{"compound": "Si", "space_group": "P43212", "method": "r2SCAN+rVV10", "strong optical absorption onset E_onset at 10 μm⁻¹ [eV]": 2.054, "spectral reflectance at 589 nm [%]": 53.95, "real part of the complex refractive index at 589 nm": 6.471, "extinction coefficient k at 589 nm": 0.633, "real part of the complex refractive index at 193 nm": 0.910, "extinction coefficient k at 193 nm": 2.822, "experimental value": "Si (Fd-3m): refractive index = 3.5 (mid-infrared)"}
{"compound": "Hg₆Zn₅CdSe₄Te₈", "space_group": "Fmm2", "method": "PET-MAD-S 1.6 (machine-learned potential)", "E_f [eV per atom]": -0.4}
{"compound": "BaMnN₃", "space_group": "Cmcm", "method": "MACE-MPA-0 (machine-learned potential)", "remark": "without LO-TO splitting", "top zone-centre optical mode [cm^-1]": 1244}
{"compound": "BiSb3O2S4", "space_group": "Cm", "method": "PBEsol", "cell volume per atom [Å³ per atom]": 21}
{"compound": "Sc₂Ag₂SnS₆", "space_group": "C2/m", "system": "(010) surface, 5.6-Å-thick slab", "method": "r2SCAN", "avg. NN distance rNN [angstrom]": 2.540, "film thickness (nucleus to nucleus) [angstrom]": 3.762, "minimum atomic pair distance r_min [angstrom]": 2.488}
{"compound": "Hf₂Ta₂C₃", "space_group": "C2/m", "system": "(001) surface, 15.9-Å-thick slab", "method": "SCAN+rVV10", "electron work function [eV]": 4.0}
{"compound": "Mg₂LaNbN₄", "space_group": "Pmn2₁", "system": "Pr on the La site, 1 of 4 replaced", "method": "HSE06", "remark": "doubtful", "computed width of the largest electronic gap close to EF [eV]": 3.510}
{"compound": "L12 ZrPt₃", "system": "(111) surface, 9.2-Å-thick slab", "method": "HSE12", "electron work function [eV]": 5.2}
{"compound": "YScSb2", "space_group": "P-3m1", "method": "MACE-MPA-0 (machine-learned potential)", "C44 [GPa]": 44.86, "Poisson's ratio from the Hill-averaged bulk and shear moduli": 0.243, "longitudinal sound speed in the polycrystalline material [km/s]": 4.297, "polycrystalline shear wave velocity [km/s]": 2.505, "Debye temperature ΘD from the average sound velocity [K]": 270.4}
{"compound": "La₂Ir₂Pt₂P₃", "space_group": "I4̄m2", "system": "As on the P site (5-fold site), 1 of 12 replaced", "method": "PBEsol", "remark": "doubtful: it relaxed to a cell whose proportions differ from the given one's by over 8%", "substitution energy [eV]": 0.7}
{"compound": "TlAuI₆", "space_group": "C2/m", "method": "optB88-vdW", "computed VBM–CBM gap [eV]": 0.9}
{"compound": "ordered Ge₀.₆₂₅Si₀.₃₇₅", "space_group": "Amm2", "method": "GW (G0W0 from r2SCAN)", "computed width of the largest electronic gap close to EF [eV]": 0.803, "computed energy gap between occupied and unoccupied states [eV]": 0.803}
{"compound": "Ga₂Al₂B₂AsP₅", "space_group": "C2", "method": "vdW-DF2", "remark": "doubtful", "electron band mass [m0]": 0.38}
{"compound": "InAl3As3Sb", "space_group": "Cm", "system": "(010) surface, 4.2 Å film", "method": "PBEsol", "EA [eV]": 3.8}
{"compound": "ordered Hf₀.₈₇₅Zr₀.₁₂₅N", "space_group": "P1̄", "method": "r2SCAN", "unit cell dimension a [angstrom]": 3.204, "lattice parameter b [angstrom]": 7.166, "c-axis lattice parameter [angstrom]": 8.489}
{"compound": "TaW2Mo", "space_group": "Fm-3m", "system": "(110) surface, 6.7 Å film", "method": "PET-OMAD-S (machine-learned potential)", "surface energy per unit area [J/m²]": 3.2}